DFT results

The (11-20) surface of wurtzite AlN [P63mc] (4.7 Å film) was studied in r2SCAN+D4, where its electron affinity equals 2.93 eV. In the lab, AlN (wurtzite, P63mc) shows an electron affinity of 1.9 eV (298 K).
A freestanding sheet of ScGe2SbSe5 [P3m1] (1 layer) was studied in r²SCAN (remark: doubtful), where its electron affinity equals 5.52 eV.
The (100) surface of InAlO3 [C2/m] (6.3 Å film) was studied in PBE+D3(BJ), where its electron affinity equals 4.19 eV.
The (100) surface of CdHg4Se5 [I-4m2] (4.4 Å film) was studied in AM05, where its electron affinity equals 3.98 eV.